Formula, Space group, Method, Result
Ta₂IrGe₂, P4/mbm, MACE-MPA-0 (machine-learned potential), minimum optical phonon frequency ω_min at the Γ point (imaginary modes negative) 31.09 cm-1
NaSbTe₂, C2/c, r²SCAN, V/N 33.4 Å3/atom